Formula & Symmetry & Method & Result \\
\hline
Pt4BaB4 & I4/m & DFT (PBEsol) & calculated band gap E_g 0.00 eV \\
Sc4SbTeSeS & P2/m & HSE06 hybrid DFT & formation energy from the elements -1.55 eV/atom \\